Computed values

L12 hafnium trialuminide (Pm-3m) / PET-OMAD / rise of pressure for each kelvin at fixed volume and 300 K by a learned potential 6.11 MPa/K